Calculated properties

Calculations on the Rh_{Zn} defect in Te1 Zn1 with r2SCAN+rVV10 (remark: this charge state isn't settled) yield a Bader charge on Rh for defect charge state q = +1 of 0.03 e.